Task: estimate the r²SCAN+rVV10 result for ZrTeS (No. 160).
Answer: formation energy -1.41 eV per atom

Task: estimate the r2SCAN meta-GGA result for In2Ga4Sn3 (No. 12).
Answer: formation energy 0.12 eV per atom

Q: What does r²SCAN+U give for NaMnCrCl6 (No. 163)?
A: The formation energy is -1.64 eV per atom.

Q: What does r²SCAN+rVV10 give for (NH4)2Se2 (No. 38)?
A: The formation energy is -0.30 eV per atom.